DFT-HSE06 run on Mg_In near the a-HfO2/a-In3GaZn2O8 interface, 3.2 Å into the a-In3GaZn2O8 from interface 1 (remark: one site in one model; a metastable level; the glass itself may hold the carrier; involves a charge at which the stack's own anions bond to each other; this method missed its lab check) finished: defect level (+1/0) above E_V of a-In3GaZn2O8 = 1.48 eV